Simulation summary

1. Fe₅Ni₃ in Fmmm: r2SCAN formation energy -0.03 eV/atom
2. KNi₂S₃ in R-3m: r2SCAN formation energy -0.75 eV/atom
3. SrScS2F in P4/mmm: r2SCAN formation energy -2.83 eV/atom
4. SrPt₂P in P6₂22: r2SCAN formation energy -1.05 eV/atom
5. Ni₃Ir₂Zn₂ in C2/m: r2SCAN formation energy -0.09 eV/atom
6. Cs₃Sr₂Br₂Cl₅ in I4/mmm: r2SCAN+rVV10 formation energy -2.52 eV/atom
7. AgSnGeTe₃ in P2₁/m: r2SCAN+rVV10 formation energy -0.07 eV/atom
8. TbTmSi₂O₇ in C2: r2SCAN formation energy -3.53 eV/atom
9. Na₅AmTaP₄ in Cc: r2SCAN formation energy -0.75 eV/atom
10. RbLiI₂Br₆ in P1: r2SCAN+rVV10 formation energy -0.73 eV/atom
11. K₃NbBr₂Cl₆ in C2/m: r2SCAN+rVV10 formation energy -1.79 eV/atom
12. Ti₅Pt₆Al in Cmmm: r2SCAN formation energy -0.99 eV/atom